1. Sc₂AsTe in P6₃/mmc, (0001)-plane biaxial strain: -1%: TM volume 22 Å³/atom